PBE0-1/3+SOC predicts that NaCsGe₂F₆ (space group Pm, no. 6) has a calculated band gap of 6.45 eV.
hybrid DFT (HSE06) gives Ag₆TeO₆ (silver orthotellurate) (space group R3̄, no. 148) (remark: doubtful: it relaxed to a cell whose proportions differ from the given one's by over 8%) a calculated band gap of 1.24 eV.
r²SCAN+D3(BJ) predicts that VTiZrS₆ (space group P3m1, no. 156) has a calculated band gap of 0.00 eV.
hybrid DFT (HSE06) predicts that Ca₃Na₃P₂Sb (space group P6̄2m, no. 189) (using the Na₃Sr₃P₂Sb cell parameters) has a calculated band gap of 1.08 eV.